Calculated properties

Ga2SSe2 (Imm2) was studied in HSE06, where its calculated energy band gap equals 2.43 eV.